Computed values

Task: estimate the LAK on r²SCAN geometries result for an O atom (bonded to 1 In, 1 Ga and 2 Zn; 3.60 Å from the defect) at an O vacancy (charge +2; the missing O was bonded to 1 In and 2 Ga; nearest metals Ga at 2.2 Å, In at 2.5 Å, Ga at 2.7 Å, Ga at 3.2 Å and In at 3.7 Å) in a-InGaZnO4 obtained at a quenching rate of 3 K ps⁻¹ (remark: such values missed their lab check; a learned potential made the glass; includes a lasting rearrangement of the glass).
Answer: ¹⁷O quadrupole coupling C_Q (eQV_zz/h) -2.92 MHz